First-principles data

[DFT-LDA] Co4GaInY4 (space group P4/m) (remark: doubtful: it includes the strain energy of another functional's geometry): mixing enthalpy with respect to P4/mbm Y2Co2In and P4/mbm Y2Co2Ga = -0.781 meV per atom